Pb5S3Te2 [R-3m] by GGA-PBEsol (remark: doubtful) -> effective mass of electrons 0.12 m₀
Bi2InSbTe6 [Cm], nanosheet, N = 2 layers by LDA (remark: doubtful) -> effective mass of electrons 0.33 m₀
Cd2Al4Se7S [R3m] by PBE+D3(BJ) -> effective mass of electrons 0.13 m₀
ZrNCl (zirconium nitride chloride) [R-3m], nanosheet, N = 2 layers by LDA (VWN) -> effective mass of electrons 0.59 m₀
Al3PAs2 [I-4m2] by r2SCAN+D3(BJ) (remark: doubtful) -> effective mass of electrons 0.32 m₀
BiSbTe3 [R3m], sheet, 2 layers by LDA -> effective mass of electrons 0.08 m₀
YScAlN3 [Pmmm] by GGA-PBE (remark: doubtful) -> effective mass of electrons 0.31 m₀
ZnSiN2 (zinc silicon nitride) [R3m] by GGA-PBE -> effective mass of electrons 0.20 m₀